Computed values

| formula | space group | method | minimum ħω_p over polarizations [eV] | solar absorption efficiency of a flat surface [%] | localized surface plasmon resonance quality factor −ε1/ε2 at 633 nm | reflectance (633 nm) [%] | luminous transmittance in daylight (10 nm film) [%] |
|---|---|---|---|---|---|---|---|
| Li3MgPt2Ge2 | P-4m2 | r²SCAN | 6.36 | 28 | 3.09 | 83 | 74 |